Computed values

According to DD-PBE0 on HSE06 geometries, the $\mathrm{N_{O}}$-$\mathrm{Ca_{Hf}}$ associate in monoclinic hafnia (charge +1, spin 1, on the O site with 3 Hf at a mean 2.08 Å, about C1 symmetry) (remark: such values missed their lab check; not corrected for spin contamination) has a zero-field splitting D (spin-spin part only) of 36902 MHz and a size of the zero-field splitting E (spin-spin part only) of 172 MHz.
According to PBEsol on HSE06 geometries, the $\mathrm{N_{O}}$-$\mathrm{N_{O}}$ associate in monoclinic zirconium dioxide (charge +2, spin 1, on the O site with 3 Zr at a mean 2.09 Å and the O site with 3 Zr at a mean 2.09 Å, about C1 symmetry) (remark: such values missed their lab check; the ground state is unsure; not corrected for spin contamination; values under 150 MHz may be the supercell's) has a zero-field splitting D (spin-spin part only) of 14205 MHz and a size of the zero-field splitting E (spin-spin part only) of 74 MHz.
According to PBEsol on HSE06 geometries, Mg on C's site next to N on C's site in C [Fd-3m] (charge +1, spin 1, about C3v symmetry) (remark: such values missed their lab check; not corrected for spin contamination) has a zero-field splitting D (spin-spin part only) of 1816 MHz and a size of the zero-field splitting E (spin-spin part only) of 0.00 MHz.
According to DD-PBE0 on HSE06 geometries, N on O's site next to a vacancy of Mg in MgO [Fm-3m] (charge +1, spin 1, about Cs symmetry) (remark: such values missed their lab check; not corrected for spin contamination) has a zero-field splitting D (spin-spin part only) of 43188 MHz and a size of the zero-field splitting E (spin-spin part only) of 179 MHz.